Computed values

r2SCAN+rVV10 predicts that amorphous ZrO2–BaO–HfO2 (52 mol% ZrO2, 33 mol% BaO, 15 mol% HfO2) (remark: a learned potential made the glass) has a specific heat capacity in the harmonic approximation at 500 K of 0.415 J g⁻¹ K⁻¹ and a specific heat capacity in the harmonic approximation at 600 K of 0.426 J g⁻¹ K⁻¹.
r2SCAN+rVV10 predicts that amorphous In2O3–HfO2 (66.7 mol% In2O3, 33.3 mol% HfO2) (remark: a learned potential made the glass) has a specific heat capacity in the harmonic approximation at 500 K of 0.385 J g⁻¹ K⁻¹ and a specific heat capacity in the harmonic approximation at 600 K of 0.396 J g⁻¹ K⁻¹.
r2SCAN+rVV10 gives amorphous ZnO–Ga2O3 (78.8 mol% ZnO, 21.2 mol% Ga2O3) (remark: a learned potential made the glass) a specific heat capacity in the harmonic approximation at 500 K of 0.572 J g⁻¹ K⁻¹ and a specific heat capacity in the harmonic approximation at 600 K of 0.589 J g⁻¹ K⁻¹.
r2SCAN+rVV10 gives amorphous Al2O3–TiO2–La2O3 (47.3 mol% Al2O3, 45 mol% TiO2, 7.8 mol% La2O3) (remark: a learned potential made the glass) a specific heat capacity in the harmonic approximation at 500 K of 0.799 J g⁻¹ K⁻¹ and a specific heat capacity in the harmonic approximation at 600 K of 0.835 J g⁻¹ K⁻¹.
r2SCAN+rVV10 gives amorphous In2O3–GeO2 (90.5 mol% In2O3, 9.5 mol% GeO2) (remark: a learned potential made the glass) a specific heat capacity in the harmonic approximation at 100 K of 0.166 J g⁻¹ K⁻¹, a specific heat capacity in the harmonic approximation at 150 K of 0.240 J g⁻¹ K⁻¹, a specific heat capacity in the harmonic approximation at 200 K of 0.295 J g⁻¹ K⁻¹, a specific heat capacity in the harmonic approximation at 250 K of 0.336 J g⁻¹ K⁻¹, a specific heat capacity in the harmonic approximation at 300 K of 0.364 J g⁻¹ K⁻¹ and a specific heat capacity in the harmonic approximation at 400 K of 0.399 J g⁻¹ K⁻¹.
r2SCAN+rVV10 predicts that amorphous Hf0.59Al0.41O0.79N0.67 (remark: a learned potential made the glass) has a specific heat capacity in the harmonic approximation at 500 K of 0.385 J g⁻¹ K⁻¹ and a specific heat capacity in the harmonic approximation at 600 K of 0.401 J g⁻¹ K⁻¹.
DFT-r2SCAN gives Ni67Zr33 glass (at.%) (remark: a learned potential made the glass; some cells are partly ordered) a specific heat capacity in the harmonic approximation at 500 K of 0.351 J g⁻¹ K⁻¹ and a specific heat capacity in the harmonic approximation at 600 K of 0.354 J g⁻¹ K⁻¹.
r2SCAN+rVV10 predicts that amorphous Ge50S35Te15 (remark: a learned potential made the glass) has a specific heat capacity in the harmonic approximation at 100 K of 0.238 J g⁻¹ K⁻¹, a specific heat capacity in the harmonic approximation at 150 K of 0.293 J g⁻¹ K⁻¹, a specific heat capacity in the harmonic approximation at 200 K of 0.323 J g⁻¹ K⁻¹, a specific heat capacity in the harmonic approximation at 250 K of 0.339 J g⁻¹ K⁻¹, a specific heat capacity in the harmonic approximation at 300 K of 0.349 J g⁻¹ K⁻¹ and a specific heat capacity in the harmonic approximation at 400 K of 0.359 J g⁻¹ K⁻¹.